compound & case & theory & smallest V–Cl Wiberg bond index (WBI) & largest V–Cl Wiberg bond order & Wiberg index of the vanadium–water bond \\
\hline
[VCl$_{5}$(H$_{2}$O)]⁻ anion in water & spin-1/2 octahedral complex & ωB97M-V/SMD//B3LYP-D4 with no outer waters & 0.64 & 0.86 & 0.24 \\